DFT results

With r2SCAN, we obtain for a (110)-oriented tetragonal AlTiN2 surface [P4/mmm, tetragonal] (top layer AlTiN2, then AlTiN2) a surface energy of 1.4 J/m².

Calculations on an interstitial N atom (N(i)) in hexagonal La2O3 with HSE06 (remark: further charges may be stable) yield a zero phonon line (electron capture at charge 0) of 2.77 eV, a relaxation energy (electron capture at charge 0) of 1.21 eV, a mean phonon energy (electron capture at charge 0) of 85 meV, a classical barrier to nonradiative capture (electron capture at charge 0) of 0.50 eV, an emission peak if radiative (electron capture at charge 0) of 1.56 eV and an emission width at 300 K (electron capture at charge 0) of 0.78 eV.

Calculations on an interstitial H atom (H(i)) in monoclinic GeSiSe3 [C2/m, monoclinic] with r2SCAN+rVV10 with HSE06 band edges yield a transition level above valence band (+1/-1) of 0.88 eV and a transition level below conduction band (+1/-1) of 0.67 eV.

Calculations on a random substitutional alloy of AgAlxGa1−xSe2 (x = 0.625) [I-42d, tetragonal] with r2SCAN yield a volume of 25 Å³ per atom.

With r2SCAN, we obtain for a self-trapped electron in CdSO4·H2O [P21/c] a trapping energy of 0.25 eV, a level below conduction band of 1.88 eV and a distortion energy of 1.63 eV.

Calculations on rhombohedral Ca2PdSi [R3m, rhombohedral] with r2SCAN+rVV10 yield an exfoliation energy of 44.8 meV/Å², an exfoliation energy of 171 meV/atom, a layer states at Fermi level of 0.49 per eV per atom, a layer work function of 2.77 eV and a layer thickness between outermost nuclei of 3.47 Å.

With r2SCAN, we obtain for the (10-10) surface of D024 TiPd3 [P63/mmc] (ending in TiPd over 4 Pd) a work function of 4.6 eV.

With r2SCAN+rVV10, we obtain for rhombohedral Zr2AsS2 [R-3m, rhombohedral] an exfoliation energy of 20.2 meV/Å², an exfoliation energy of 49 meV/atom, a layer states at Fermi level of 0.41 per eV per atom, a layer work function of 5.33 eV and a layer thickness between outermost nuclei of 6.10 Å.

With r2SCAN, we obtain for a (011)-oriented orthorhombic WMoNiB2 surface [Imm2, orthorhombic] (top layer a half layer of Ni, then WB) a work function of 4.7 eV.

Calculations on a (001)-oriented tetragonal ErFe2Ge2 surface [I4/mmm, tetragonal] (top layer a half layer of Er, then Ge) with r2SCAN (remark: 4f moments left out) yield a moment within spheres of topmost atoms (Fe) of 2.74 μB.

With r2SCAN+U, we obtain for a (010)-oriented orthorhombic perovskite NaNiF3 surface (top layer NaF, then F, from the bulk band edges) an electron affinity of 1.5 eV.

With HSE06, we obtain for a (010)-oriented monoclinic AgCdInS3 surface [Cm, monoclinic] (top layer AgCdInS3, then AgCdInS3, from the bulk band edges) an ionization energy of 6.1 eV.

Calculations on Hf on Al's site next to La on Al's site in α-Al2O3 [R-3c] with r2SCAN yield a transition level above valence band (+2/+1) of -0.09 eV, a transition level above valence band (+1/0) of 5.76 eV and a transition level above valence band (0/-1) of 6.55 eV.

With HSE06, we obtain for Al on Zr's site in Mg6ZrO8 [Fm-3m] (remark: further charges may be stable; The perfect crystal gains by a distortion that a defect or a carrier set off in another calculation, so it is probably unstable at 0 K, and these numbers are for the undistorted form) a transition level above valence band (+1/0) of 0.31 eV, a transition level below conduction band (+1/0) of 5.90 eV, a transition level above valence band (0/-1) of 0.76 eV and a transition level below conduction band (0/-1) of 5.45 eV.

Calculations on the Si-vacancy pair (Si(Ge)–V(O)) in α-quartz GeO2 [P3121, trigonal] with HSE06 (remark: Si_Ge–v_O(+2) may not be converged) yield a binding energy (positive if they attract) (Fermi level at the host's own trapped hole's level) of -0.10 eV and a binding energy (positive if they attract) (Fermi level at mid-gap) of -0.57 eV.

With r2SCAN+rVV10 with HSE06 band edges, we obtain for F on Se's site in Al4SnSe7 [Pc] (site 2a at 0.37 0.42 0.69, in the growth that favours it most) (remark: further charges may be stable) a formation energy with Fermi level in mid gap of 1.39 eV.

Calculations on Mn incorporated on the Mg sublattice (Mn(Mg)) in orthorhombic LiMg2InSe4 [Pmn21, orthorhombic] with r2SCAN+rVV10 with HSE06 band edges yield an emission width at 300 K (electron capture at charge +1) of 0.33 eV.

With r2SCAN+U, we obtain for a (10-1)-oriented triclinic ZnNi9O10 surface [P-1, triclinic] (top layer 2 O (out of Ni2O2), then 2 Ni (out of Ni2O2), Ni2O2 and ZnNiO2) a surface energy of 2.4 J/m².

With HSE06, we obtain for a P-site vacancy (V(P)) in hexagonal Rb2Zn2AsP [P-6m2, hexagonal] (remark: further charges may be stable) a transition level above valence band (+1/0) of 1.16 eV and a transition level below conduction band (+1/0) of 0.02 eV.

With r2SCAN+rVV10, we obtain for triclinic C12H12Eu2O16 [P-1, triclinic] an exfoliation energy of 30.0 meV/Å², an exfoliation energy of 39 meV/atom, an exfoliation energy without relaxing the layer of 39.3 meV/Å² and a layer ionisation energy of 6.49 eV.

With r2SCAN with HSE06 band edges, we obtain for antisite As on the Ga sublattice (As(Ga)) in luzonite Ga3AlAs4 [P-43m, cubic] (remark: further charges may be stable) a unpaired electrons (charge +2) of 0.00, a unpaired electrons (charge +1) of 1 and a unpaired electrons (charge 0) of 0.00.

Calculations on a (110)-oriented cubic CsNbN2 surface [Fd-3m, cubic] (top layer a half layer of N, then CsNbN) with r2SCAN yield a calculated gap at face of 0.40 eV.

Calculations on Ta incorporated on the Al sublattice (Ta(Al)) in Y3Al5O12 garnet (site 16a: 0 0 0) with r2SCAN with HSE06 band edges yield an emission width at 300 K (hole capture at charge +1) of 0.76 eV.

With r2SCAN with HSE06 band edges, we obtain for Ta on Li's site in Li5TaO5 [C2/m] (site 4i at 0.29 0 0.15) a zero phonon line (hole capture at charge +3) of 3.23 eV, a relaxation energy (hole capture at charge +3) of 1.29 eV, a mean phonon energy (hole capture at charge +3) of 64 meV, a lower bound on the Huang Rhys factor (hole capture at charge +3) of 20.1, a classical barrier to nonradiative capture (hole capture at charge +3) of 0.74 eV and an emission peak if radiative (hole capture at charge +3) of 1.94 eV.